DFT results

| Formula | Symmetry | System | Theory | Remark | Substitutional energy [eV] |
|---|---|---|---|---|---|
| triclinic CuWO4 | P-1 | Bi substituting for W, 1 in 4 | N12 | not the ground state; doubtful: it includes the strain energy of another functional's geometry | 6.6 |
| HfCu2Al | P63/mmc | Sn substituting for Al, 1 in 8 | DFT (LDA) | doubtful: it includes the strain energy of another functional's geometry | 0.3 |
| LaSe2 | C2/m, #12 | substitutional antimony impurity at the selenium site (next to 4 La and 1 Se), 1 out of 16 | hybrid DFT (HSE06) | doubtful: it includes the strain energy of another functional's geometry | 2.2 |
| CdHg2SSe2 | Cm | As substituting for S, 1 in 6 | DFT (PBEsol) | - | 1.6 |
| Ca2Ni12P7 | P-6, #174 | substitutional magnesium impurity at the calcium site (15-fold site), 1 out of 4 | MS-B86bl | doubtful: it includes the strain energy of another functional's geometry | 1.1 |
| AgGaTe2 | P-4m2, #115 | substitutional lead impurity at the silver site, 1 out of 8 | DFT (r2SCAN) | - | 0.9 |
| La9ScSn2 | P4/mmm, #123 | substitutional indium impurity at the tin site, 1 out of 4 | r²SCAN+SOC | - | 0.6 |
| CrIr | P-6m2, #187 | substitutional palladium impurity at the iridium site, 1 out of 18 | DFT (r2SCAN) | - | 1.0 |
| C3Nb2Ti | C2/m, #12 | substitutional oxygen impurity at the carbon site (site 1 of 2), 1 out of 18 | DFT (PBEsol) | - | -3.3 |
| Al3Co3Ti2 | P4mm, #99 | substitutional silicon impurity at the aluminum site (12-fold site), 1 out of 12 | DFT (LDA) | doubtful: it includes the strain energy of another functional's geometry | -0.3 |
| O8SnTi3 | P2, #3 | substitutional chlorine impurity at the oxygen site (site 2 of 4), 1 out of 32 | DFT (r2SCAN) | - | 3.6 |
| Sr2GeTe4 | Ama2 | P substituting for Te (site 3 of 3), 1 in 16 | DFT (r2SCAN) | - | 2.0 |